DFT results

[PBEsol] (2×1)-reconstructed Si0.5Ge0.5(100) surface with each dimer atom capped by a single H, band of the antisymmetric C-H stretch of CH3 bonded to N (mixed with the antisymmetric C-H stretch of CH3 bonded to C; the higher in wavenumber of 2 such; one mode per cell) at the reacting site after the step Si-H* + Hf(NEtMe)4 → Si-Hf(NEtMe)3* + HNEtMe, 1.2 nm² per periodic cell (remark: one random arrangement of the alloy; the product may have lower forms): harmonic wavenumber = 3017 cm-1
[RPBE ΔSCF on r2SCAN+rVV10 geometries] bare Cu(111), P atom (bonded to 3 N, and to Cu of the surface) of intact adsorbed P(NMe2)3, coverage 1.14 per nm² (remark: not checked against measurements): core-level P 2p3/2 binding-energy shift (relative to P bonded to 3 N in gaseous P(NMe2)3, after adding the adsorbate-free surface's work function) = 0.32 eV
[transition-state theory with Eckart tunneling on ωB97M-V//ωB97X-D3(BJ)] the gas-phase silylation Al(N(CH3)2)3 + Si2H6 → Al(N(CH3)2)2(SiH3) + SiH3N(CH3)2 (remark: not checked against measurements): log10 of the reaction probability per collision (100 °C, high-pressure limit) = -13.5, log10 of the reaction probability per collision (200 °C, high-pressure limit) = -11.9, log10 of the reaction probability per collision (300 °C, high-pressure limit) = -10.8, log10 of the reaction probability per collision (400 °C, high-pressure limit) = -10.1
[HSE06] diamond cubic Si (Fd-3m), Sb on Si's site next to interstitial N, in its lowest form at each charge: change in formation energy at a hydrostatic volume change of -1.5% (charge +1, Fermi level at the valence band top) = 158 meV, change in formation energy at a hydrostatic volume change of +1.5% (charge +1, Fermi level at the valence band top) = -154 meV, change in formation energy at -2% biaxial strain in the (001) plane in the most favourable orientation (charge +1, Fermi level at the valence band top) = 1 meV, change in formation energy at +2% biaxial strain in the (001) plane in the most favourable orientation (charge +1, Fermi level at the valence band top) = -263 meV, change in formation energy at -1% strain under uniaxial stress along [110] in the most favourable orientation (charge +1, Fermi level at the valence band top) = -8 meV, change in formation energy at +1% strain under uniaxial stress along [110] in the most favourable orientation (charge +1, Fermi level at the valence band top) = -67 meV
[r²SCAN] wurtzite AlN (P63mc), Y on Al's site next to a vacancy of N, charge +1, atom: Y with 4 N at 2.15 to 2.85 Å, part of the defect (remark: leaves out electrons in basins with no nucleus): Bader charge of Y (ground state) = 1.84 e
[HSE06] monoclinic HfO2 (P21/c), Sc on Hf's site next to Zr on Hf's site, charge +1, spin 1, about C1 symmetry, nucleus: O with 1 Sc at 2.16 Å and 2 Hf at 2.16 to 2.23 Å, with the most spin: principal ¹⁷O hyperfine value (smallest in size) = 38.4 MHz, principal ¹⁷O hyperfine value (middle in size) = 38.6 MHz, principal ¹⁷O hyperfine value (largest in size) = -144 MHz, core-polarization part of the isotropic ¹⁷O hyperfine coupling = 51.6 MHz
[B3LYP-D4/C-PCM] Ge–Ge bond rupture on H₂O attack in aqueous medium (germanium represented by the cluster Ge(OH)F2–GeH3), associative route in pure H₂O, 3 explicit waters in addition to the reactants (remark: this method missed its lab check; ωB97M-V's barriers for Ge and SiGe are far above those from measured etch rates): Gibbs energy rise at 25 °C (between the two points that set ωB97M-V's barrier) = 198.1 kJ/mol
[HISS] Si vacancy near the interface between SiO2 and relaxed Si0.5Ge0.5(001), 1.8 Å into the Si0.5Ge0.5 from interface 2, at a site bonded to 1 Ge + 1 O + 2 Si, Fermi level at the VBM of Si0.5Ge0.5, against Si (remark: one site in one model; not converged with the cell's size; not checked against measurements): formation energy (charge 0) = 3.20 eV, formation energy (charge -1) = 3.61 eV
[HSE06] wurtzite GaN (P63mc), Ca on Ga's site next to Fe on Ga's site, charge 0, spin 2, about Cs symmetry, nucleus: Ga with 4 N at 1.93 to 1.98 Å, 3.13 Å from the atom with the most spin, mean of 2 alike (remark: the isotropic part lacks core polarization): isotropic ⁶⁹Ga hyperfine coupling a = 10.5 MHz, axial ⁶⁹Ga hyperfine coupling b (A∥ = a + 2b) = 0.72 MHz
[r²SCAN] 3C-SiC (F-43m), Zn on Si's site, net spin 3 μB at charge +1 and 2 μB at charge 0 (remark: such values missed their lab check): relaxation energy (charge +1, from the geometry of charge 0) = 0.21 eV, Huang Rhys factor (charge +1, from the geometry of charge 0) = 3.8, effective phonon energy (charge +1, along the +1/0 configuration coordinate) = 42 meV, relaxation energy (charge 0, from the geometry of charge +1) = 0.20 eV, Huang Rhys factor (charge 0, from the geometry of charge +1) = 3.3, effective phonon energy (charge 0, along the +1/0 configuration coordinate) = 46 meV
[ωB97M-V/SMD//B3LYP-D4] the intermediate in the aqueous cleavage of the Si-N bond of Si(OH)3-NHSiH3 (a cluster model of silicon nitride) by HF, 1 further explicit water, etchant at 1 mol/L, associative path; at this point: adduct: Si-N Wiberg bond order (bond to the leaving group) = 0.41, intrinsic atomic orbital charge on the central Si = 1.91 e, intrinsic atomic orbital charge on the leaving N = -0.94 e, Si-F Wiberg bond order (new bond) = 0.52
[PBEsol ΔSCF on r2SCAN+rVV10 geometries] β-Si3N4(0001) (6.0 OH/nm², 6.0 NH/nm²), N atom (in C8H25N4Zr; bonded to H, 2 C and Zr) of reacted Zr(NMe2)4 (turned into C8H25N4Zr (with H from the slab, on O)), coverage 0.67 × 10¹⁴ cm⁻² (remark: not checked against measurements; the surface is metastable, as it has a lower form; other products may be lower): core-level N 1s binding-energy shift (relative to N bonded to 2 C and Zr in gaseous Zr(NMe2)4) = 2.86 eV
[B3LYP-D4/C-PCM] the second transition state in the aqueous cleavage of the Si-Si bond of Si(OH)3-SiF3 (a cluster model of silicon) by HF2⁻, 3 further explicit waters, etchant at 1 mol/L, associative path; at this point: Si-Si breaks: Si-Si distance (bond to the leaving group) = 2.884 Å, magnitude of the imaginary frequency = 127 cm-1
[B2GP-PLYP-D3(BJ)//ωB97X-D3(BJ)] gas-phase dissociative electron attachment e⁻ + Fe(chd)(CO)3 → Fe(CO)3⁻ + chd, chd: 1,3-cyclohexadiene (remark: not checked against measurements; the double hybrid and the other functionals disagree; a ground state's spin is unsure; spin-contaminated): thermochemical threshold energy at 0 K = 2.35 eV
[r²SCAN] monoclinic zirconium(IV) oxide (P21/c), Ga dopant on a Zr site, total magnetic moment 2 μB for q = +1 and 1 μB for q = 0, metastable configuration at q = +1 (remark: the same atoms are lower as another defect; one charge would lose its carrier to a band; the host itself traps this carrier about as well; this method missed its lab check): transition level above valence band (+1/0) = -0.07 eV, transition level below conduction band (+1/0) = 4.22 eV
[HSE06] α-quartz silicon(IV) oxide, F dopant on an O site neighboring a Sn dopant on a Si site, total magnetic moment 1 μB for q = 0 and 0 μB for q = -1, metastable configuration at q = -1 (remark: it has rearranged away from the named sites; such energies were too low in their lab check): vertical emission energy if radiative (electron capture at charge 0) = 1.83 eV, vertical photoionization energy (electron release from charge -1) = 4.51 eV, vertical emission energy if radiative (hole capture at charge -1) = 3.32 eV, vertical photoionization energy (hole release from charge 0) = 5.99 eV
[r²SCAN] H interstitial in 3:1:2 (In:Al:Zn) amorphous In-Al-Zn oxide, average of O sites with first-shell composition Al2Zn1 (remark: a learned potential made the glass; not checked against measurements): energy relative to the average O site (charge +1) = 0.54 eV
[ωB97M-V//ωB97X-D3(BJ)] gas-phase dissociative electron attachment e⁻ + VCl3(OtBu) → VCl2(OtBu)⁻ + Cl (remark: not checked against measurements): thermochemical threshold energy at 0 K = 0.85 eV
[HSE06 (relaxed in HSE06)] H interstitial in 3:1:2 (In:Hf:Zn) amorphous In-Hf-Zn oxide, sample #5 (145 atoms), Fermi level at the CBM, relative to ½H2 (remark: a learned potential made the glass; not checked against measurements): formation energy at the most stable site (charge +1) = -0.69 eV, formation energy at the most stable site (charge -1, counting only the hydride at -1) = 0.49 eV
[HSE06 on r2SCAN geometries] amorphous Ga-Zn-O with Ga:Zn = 1:1, Zn atom (bonded to 4 O; 3.37 Å from the defect) at an O vacancy (charge +2; the missing O was bonded to 2 Ga and 2 Zn; nearest metals Ga at 1.8 Å, Ga at 2.0 Å, Zn at 2.1 Å, Zn at 2.6 Å and Zn at 3.4 Å) (remark: such values missed their lab check; a learned potential made the glass; the sign means little, as η is near 1): quadrupole coupling C_Q of ⁶⁷Zn = -21.0 MHz
[harmonic transition-state theory on RPBE//rev-vdW-DF2] decomposition of adsorbed Rh(acac)3 to adsorbed Rh(acac)2 and adsorbed acetylacetonate on the rhodium (111) surface precovered with 11.4 aluminum atoms per square nanometer, 1.57 nm² cell, acac: acetylacetonate (remark: the layer has a lower arrangement that the search missed; the barrier may be far too high, as the path may not begin at the reactant's lowest pose; the search may have missed a lower arrangement of the layer; the path may rise further; only an estimate, as no saddle converged; may be too fast, as any rise to the separated fragments isn't counted; further bonds break past the saddle): log10 of the reaction probability per collision from the gas (300 °C) = -13.2
[harmonic transition-state theory on r2SCAN+rVV10//rev-vdW-DF2] SiCl2(a) → SiCl(a) + Cl(a) on Si-terminated Mo3Si(110) predosed to a coverage of 8.9 C atoms/nm², slab cell with a surface area of 1.35 nm² (remark: the same calculation in rev-vdW-DF2 missed its lab check on clean surfaces' barriers; the saddle has no imaginary mode on a rigid slab; the surface itself rearranges; may include a further rebuilding of the surface; any barrier to entering the layer is left out): log10 of the reaction probability per collision from the gas (300 °C, if the layer doesn't block it) = 0.0
[PBEsol ΔSCF on r2SCAN+rVV10 geometries] clean Ir(111), surface Ir atom (bonded to 9 Ir, and to Zr of the adsorbate; level with the adsorbate-free surface's top heavy atom; one of 2 alike) beside intact adsorbed Zr(NEtMe)4, coverage 0.63 × 10¹⁴ cm⁻² (remark: its lab check passed, but had no case like this): core-level Ir 4f7/2 binding energy (from the Fermi level, calibrated to one measured line) = 60.29 eV, core-level Ir 4f7/2 binding-energy shift (relative to the substrate's own line) = -0.52 eV
[r²SCAN] a-In–Ga–Zn–O with cation ratio In:Ga:Zn = 3:2:1, O atom (bonded to 2 In and 1 Zn; 3.47 Å from the defect) at interstitial H (charge -1; as a hydroxyl; nearest metals Ga at 2.3 Å, In at 2.3 Å, In at 2.6 Å, In at 2.9 Å and Ga at 2.9 Å) (remark: such values missed their lab check; a learned potential made the glass; it may ionize in a larger cell; metals trap two of the electrons, and in HSE06 such forms are almost never as stable as charge +1): quadrupole coupling C_Q of ¹⁷O = 4.13 MHz, field-gradient asymmetry η = 0.32